Bi2InS4Cl (C2/m) was studied in r2SCAN+rVV10, where its exfoliation energy without layer relaxation equals 47.9 meV/Å^2, its interlayer distance in the bulk crystal equals 4.07 angstrom and its minimum interatomic separation between neighbouring layers equals 3.13 angstrom.

Within r2SCAN+rVV10, SrC4O4·3H2O (P-1) is found to have an exfoliation energy without layer relaxation of 59.7 meV/Å^2, an interlayer distance in the bulk crystal of 6.14 angstrom and a minimum interatomic separation between neighbouring layers of 1.75 angstrom.